Calculated properties

At the HSE06 hybrid DFT level, a Cr-for-Ga substitution in monoclinic gallium(III) oxide (charge +1, spin 1, on the Ga site with 6 O at a mean 2.00 Å, about Cs symmetry, nucleus: Ga with 6 O at 1.93 to 2.10 Å, 3.06 Å from the atom with the most spin, mean of 2 alike) (remark: the isotropic part lacks core polarization) shows a ⁶⁹Ga A-tensor eigenvalue of least magnitude of 31.1 MHz, a ⁶⁹Ga A-tensor eigenvalue of intermediate magnitude of 31.2 MHz and a ⁶⁹Ga principal hyperfine coupling constant (largest in magnitude) of 35.4 MHz.

At the a collision-limit estimate on CCSD(T)//PBE0-D3(BJ) level, the gas-phase reaction Ir(Me-amd)(chd) → Ir(chd) + Me-amd (Me-amd: N,N'-dimethylacetamidinato, chd: 1,3-cyclohexadiene) (remark: not checked against measurements; the program warned about an electronic state) shows an upper-bound log10 k(p→∞) at 200 °C, with k in s⁻¹ of -34.4, an upper-bound log10 k(p→∞) at 300 °C, with k in s⁻¹ of -24.7 and an upper-bound log10 k(p→∞) at 400 °C, with k in s⁻¹ of -18.0.

At the optB88-vdW//r2SCAN+rVV10 level, bis(ethylbenzene)molybdenum adsorbed on methyl-functionalized amorphous SiO2 (model of SiOCH) with 2.8 Si-CH3/nm² and 1.4 OH/nm² (A = 1.45 nm² per cell) (remark: not checked against measurements; one patch of a glass that a learned potential made; the slab may have a lower form) shows a molecular ΔE_ads (negative for binding) of -1.10 eV.

According to PBEsol ΔSCF on r2SCAN+rVV10 geometries, a surface Co atom (bonded to 7 Si, and to C of the adsorbate; 0.2 Å below the adsorbate-free surface's top heavy atom; one of 2 alike) beside reacted Co2(CO)8 (split into 2 × C4CoO4 (on Co and Si)) on bare CoSi2(111), ending in a Si-Co-Si trilayer (coverage 0.91 per nm²) (remark: its lab check passed, but had no case like this; other products may be lower) has a Co 2p3/2 chemical shift referenced to the substrate's own Co 2p3/2 line of 0.32 eV.

At the rev-vdW-DF2 level, CCCHO adsorbed on the Mo(110) surface shows a d(C_ads–Mo_surf), shortest of 2.01 angstrom, a d(O_ads–Mo_surf), shortest of 2.14 angstrom, a longest C-C bond length in the adsorbate of 1.42 angstrom, an internal C-H bond length of the adsorbate of 1.10 angstrom and an internal C-O bond length of the adsorbate of 1.39 angstrom.

According to HSE06 on r2SCAN+rVV10 geometries, a free-standing (011) film of 4 cation layers cut from polar orthorhombic (Pca21) HfO2 (polar axis c, with 3 H2O taken up on each face and 1 × (H⁺ taken off on the positive face and H⁺ added on the negative face) per 37 Å² cell) (remark: this method missed its lab check; some molecules are loosely bound and turn easily; sensitive to the arrangement of H; the k-mesh can miss a band edge) has an E_vac − E_VBM(bulk) at the positive polar surface of 7.40 eV and an ionisation energy I from bulk E_v at the surface with negative bound charge of 7.49 eV.

At the r2SCAN meta-GGA level, an O atom (bonded to 2 Ga and 1 Zn; 3.23 Å from the defect) at interstitial H (charge +1; as a hydroxyl; nearest metals In at 2.7 Å, Ga at 2.9 Å, In at 2.9 Å, Ga at 3.2 Å and Ga at 3.3 Å) in In-Ga-Zn oxide (amorphous, 1:2:1 metal atomic ratio) (remark: such values missed their lab check; a learned potential made the glass; includes a lasting rearrangement of the glass) shows a ¹⁷O quadrupole coupling constant (C_Q) of 5.78 MHz and an EFG tensor asymmetry of 0.79.

At the CCSD(T)//ωB97X-D3(BJ) level, the gas-phase ion-pair formation e⁻ + n-Si4H10 → SiH3SiHSiH2SiH3⁺ + H⁻ + e⁻ (parent molecule: tetrasilane) (remark: not checked against measurements) shows a minimum energy thermochemically required for the reaction at 0 K of 9.64 eV.

At the r2SCAN meta-GGA level, an O atom (neighbours Ga at 1.88 Å (which has 4 O), In at 2.10 Å (6 O), Zn at 2.22 Å (5 O), In at 2.36 Å (5 O); 2.82 Å from the defect) at an O vacancy (charge +2; the missing O was bonded to 1 In, 1 Ga and 2 Zn; nearest metals In at 2.3 Å, Zn at 2.4 Å, Zn at 2.5 Å, Ga at 2.8 Å and Zn at 3.4 Å) in a-InGaZnO4 (low density, 5.24 g/cc) (remark: not checked against measurements; a learned potential made the glass; without the cell's charged background, about 0.2 eV higher per unit of positive charge; with the core hole its sign may differ) shows an initial-state O 1s core-level shift (CLS) from the mean O binding energy in the defect-free film of 0.47 eV and a change in the atom's initial-state O 1s binding energy on introducing the defect of 0.64 eV.

At the r2SCAN + transition-state theory with r2SCAN vibrations level, Al–vacancy pair on the Rh sublattice in rhodium aluminide [Pm-3m] (remark: this method missed its lab check on diffusion in compounds) shows a log10(D_defect / cm² s⁻¹) at 300 °C of -32.7.

According to HSE06 (partly with r2SCAN force constants) + T-matrix, a Cr-for-Si substitution in zinc-blende Ge0.5Si0.5 (ordered structure, neutral charge state, 2 unpaired electrons) (remark: not checked against measurements; leaves out scattering by the defect's spin or reorientation; from a small supercell, whose images affect the defect strongly; the real, disordered material conducts heat much less well) has a frequency of resonant phonon scattering of 2.0 THz.

At the r2SCAN-D4//ωB97X-D3(BJ) level, the gas-phase dissociation La(iPr-fmd) → La + iPr-fmd (iPr-fmd: N,N'-diisopropylformamidinato) (remark: not checked against measurements; a ground state's spin is unsure; an atom's spin-orbit lowering may be too small) shows a bond dissociation energy at 0 K of 3.93 eV.

According to ωB97X-D3(BJ), the product complex of the gas-phase silylation MoO2(acac)2 + SiH4 → MoO2(SiH3)(acac) + Hacac (singlet; Hacac: acetylacetone (enol), acac: acetylacetonate) has a distance between the H and O atoms that become bonded in the reaction of 1.00 angstrom and a H-O Mayer bond order (bond formed by the reaction) of 0.87.

According to r2SCAN-D4/SMD//B3LYP-D4 with no outer waters, the aqueous conversion of [As(C6H4O2)(OH)4]⁻ (octahedral, singlet, ligand bound by 2 phenolic O) to [AsO2(C6H5O2)(OH)]⁻ (tetrahedral, singlet, ligand bound by 1 phenolic O, protonated at phenolic O) (balanced by liquid water; ligand, in any protonation state: catecholate) (remark: not checked against measurements) has a standard Gibbs free energy change at 25 °C of 22.5 kJ mol⁻¹.

At the DFT (PBEsol) level, an unsupported nanowire of diameter 0.43 nm with its axis along [10-10], made of cobalt [P63/mmc] (periodic cell containing 6 atoms) (remark: not checked against measurements) shows an energy ΔE above the bulk crystalline phase (T = 0 K) of 1.868 eV atom⁻¹ and an energy relative to bulk, normalised to the nominal surface area (T = 0 K) of 3.12 J m-2.

At the r2SCAN meta-GGA level, interstitial Mo (Mo_i) diffusion in TiTaN2 [I41/amd] (alloy with ordered site occupancies) shows a net Bader charge of the Mo atom in the transition state of 0.53 e, a Mo magnetic moment at the saddle point of 0.0 μ_B, a transition-state relaxation volume of 23.6 Å³, a nearest molybdenum-nitrogen distance at the transition state of 1.96 angstrom, a nearest molybdenum-titanium distance at the transition state of 2.07 angstrom and a nearest molybdenum-tantalum distance at the transition state of 2.48 angstrom.

At the ωB97M-V//ωB97X-D3(BJ) level, the gas-phase ion-pair formation e⁻ + HfCl(NMe2)3 → Hf(NMe2)3⁺ + Cl⁻ + e⁻ (remark: not checked against measurements) shows a minimum energy thermochemically required for the reaction at 0 K of 7.38 eV.

According to rev-vdW-DF2, Mo(NH2)(HF)F/β-Mo2N(001) (mixed Mo/N termination) (remark: this method missed its lab check) has a formation energy (reference phases: Mo(s), HF(g), NH3(g), H2(g)) of -2.18 eV.

At the ωB97M-V//ωB97X-D3(BJ) level, gaseous NHCl2 (name: dichloroamine) shows a Cl 3p character of the added electron's orbital in the dissociated anion of 88 %, a N 2p character of the added electron's orbital in the dissociated anion of 11 % and an RMS radius of the excess-electron orbital in the fragmented anion of 1.7 angstrom.

At the r2SCAN-D4//ωB97X-D3(BJ) level, the gas-phase dissociative ionization e⁻ + GeCl2(OEt) → GeCl2 + OEt⁺ (rearranged) + 2 e⁻ (remark: not checked against measurements) shows a minimum energy thermochemically required for the reaction at 0 K of 8.13 eV.

At the rev-vdW-DF2 level, outward hopping of B at the Al termination of Al3Ta(110) (1.4 B atoms/nm², from the lowest-energy site at a depth of 2.15–5 Å to the lowest-energy site within 2.15 Å below the surface) (remark: not checked against measurements) shows an energy barrier for the entire pathway, neglecting zero-point vibrational energy of 2.19 eV, a ΔE_ZPE (transition state minus initial state) of -0.05 eV and a frequency prefactor evaluated at 300 °C of 1.1e+13 s⁻¹.

At the r2SCAN meta-GGA level, a Zn atom (bonded to 4 O at 1.89 to 2.04 Å) in amorphous In-Zn oxide (In:Zn = 1:5) (defect-free, quenched sample 2) (remark: such values missed their lab check; a learned potential made the glass) shows a ⁶⁷Zn NMR quadrupolar coupling parameter C_Q of -20.2 MHz and an EFG tensor asymmetry of 0.85.

According to r2SCAN meta-GGA, barium-doped Hf0.5Zr0.5O2 in the polar Pca2_1 phase, Ba on 3.12% of cation sites with compensating V_O on 1.56% of O sites ((111)-oriented film at +3% biaxial strain, single Zr16Hf15BaO63 special quasirandom structure) (remark: not checked against measurements) has a mean static dielectric constant at fixed strain of 30.5, a κ along the surface normal of the film (static, fixed strain) of 27.7, an ε_∞ (mean) of 4.80, an ε_11^S (static, a = long axis) of 22.3, a strain-clamped static dielectric constant ε_bb of 31.8 and a polar-axis (c) static dielectric constant, strain-clamped of 37.3.

At the HSE06 on r2SCAN geometries level, an O atom (bonded to 1 In, 1 Ga and 1 Zn; 1.87 Å from the defect) at an O vacancy holding two H (charge +2; as one H on metal and a hydroxyl; the missing O was bonded to 2 Ga and 1 Zn; nearest metals Ga at 1.8 Å, Zn at 1.9 Å, Ga at 2.0 Å, Ga at 3.2 Å and Ga at 3.4 Å) in amorphous In-Ga-Zn oxide (In:Ga:Zn = 1:1:4) (remark: such values missed their lab check; a learned potential made the glass) shows a ¹⁷O quadrupole coupling constant (C_Q) of 5.48 MHz.